Computed values

r²SCAN+rVV10 gives LiYCdBr6 in P-31c an electron effective mass mn* (density of states) of 0.68 m₀, a NC (300 K) of 1.4e+19 cm^-3, an energy separation between the two lowest conduction bands of 0.02 eV, a hole effective mass of 2.5 m₀, a valence-band density-of-states effective mass of 3.4 m₀ and an effective density of states in the valence band at 300 K of 1.6e+20 cm^-3.
r²SCAN predicts that Ga2GeO5 in Pnnm has an electron effective mass mn* (density of states) of 0.32 m₀, a NC (300 K) of 4.5e+18 cm^-3, an energy separation between the two lowest conduction bands of 2.66 eV, a hole effective mass of 5.4 m₀, a valence-band density-of-states effective mass of 6.1 m₀ and an effective density of states in the valence band at 300 K of 3.8e+20 cm^-3.
r²SCAN gives bismuth arsenate in I41/amd an electron effective mass mn* (density of states) of 4.2 m₀, a NC (300 K) of 2.1e+20 cm^-3, an energy separation between the two lowest conduction bands of 0.00 eV, a hole effective mass of 0.95 m₀, a valence-band density-of-states effective mass of 3.4 m₀ and an effective density of states in the valence band at 300 K of 1.6e+20 cm^-3.
r²SCAN+rVV10 predicts that Cr4AlAgTe8 in F-43m has an electron effective mass mn* (density of states) of 0.091 m₀, a NC (300 K) of 6.9e+17 cm^-3, an energy separation to the next conduction band of the same spin of 1.04 eV, a separation between Ec↑ and Ec↓ of 0.21 eV, a hole effective mass of 0.81 m₀ and a valence-band density-of-states effective mass of 1.8 m₀.
r²SCAN+rVV10 predicts that C14H20Se4 in P21/c has an electron effective mass mn* (density of states) of 4.0 m₀, a NC (300 K) of 2e+20 cm^-3, an energy separation between the two lowest conduction bands of 0.00 eV, a hole effective mass of 4.3 m₀, a valence-band density-of-states effective mass of 6.2 m₀ and an effective density of states in the valence band at 300 K of 3.8e+20 cm^-3.
r²SCAN gives UAg2CaS4 in Cm an electron effective mass mn* (density of states) of 5.3 m₀, a NC (300 K) of 3.1e+20 cm^-3, an energy separation to the next conduction band of the same spin of 0.10 eV, a separation between Ec↑ and Ec↓ of 0.70 eV, a hole effective mass of 4.9 m₀ and a valence-band density-of-states effective mass of 4.6 m₀.
r²SCAN+rVV10 predicts that C13H16N2O9 in P21 has an electron effective mass mn* (density of states) of 19 m₀, a NC (300 K) of 2.2e+21 cm^-3, an energy separation between the two lowest conduction bands of 0.00 eV, a hole effective mass of 49 m₀, a valence-band density-of-states effective mass of 17 m₀ and an effective density of states in the valence band at 300 K of 1.8e+21 cm^-3.
r²SCAN+rVV10 gives cadmium sulfide in I4/m an electron effective mass mn* (density of states) of 0.21 m₀, a NC (300 K) of 2.5e+18 cm^-3, an energy separation between the two lowest conduction bands of 2.18 eV, a hole effective mass of 0.83 m₀, a valence-band density-of-states effective mass of 1.3 m₀ and an effective density of states in the valence band at 300 K of 3.6e+19 cm^-3. When CdS (P63mc) is measured, the hole mass is 0.8 m_e (300 K).
r²SCAN gives MgV2Te2O10 in P-1 an electron effective mass mn* (density of states) of 9.4 m₀, a NC (300 K) of 7.2e+20 cm^-3, an energy separation between the two lowest conduction bands of 0.19 eV, a hole effective mass of 1.7 m₀, a valence-band density-of-states effective mass of 2.5 m₀ and an effective density of states in the valence band at 300 K of 1e+20 cm^-3.
r²SCAN gives RaTa2O6 in Pbam an electron effective mass mn* (density of states) of 1.5 m₀, a NC (300 K) of 4.8e+19 cm^-3, an energy separation between the two lowest conduction bands of 0.18 eV, a hole effective mass of 2.3 m₀, a valence-band density-of-states effective mass of 3.0 m₀ and an effective density of states in the valence band at 300 K of 1.3e+20 cm^-3.
r²SCAN+U+rVV10 gives CrIn2NaCl6 in P21/c an electron effective mass mn* (density of states) of 2.8 m₀, a NC (300 K) of 1.2e+20 cm^-3, an energy separation to the next conduction band of the same spin of 0.07 eV, a hole effective mass of 2.4 m₀, a valence-band density-of-states effective mass of 6.2 m₀ and an effective density of states in the valence band at 300 K of 3.8e+20 cm^-3.
r²SCAN+U+rVV10 gives NiCl2·4H2O in P21/c an electron effective mass mn* (density of states) of 28 m₀, a NC (300 K) of 3.7e+21 cm^-3, an energy separation to the next conduction band of the same spin of 0.00 eV, a hole effective mass of 36 m₀, a valence-band density-of-states effective mass of 17 m₀ and an effective density of states in the valence band at 300 K of 1.8e+21 cm^-3.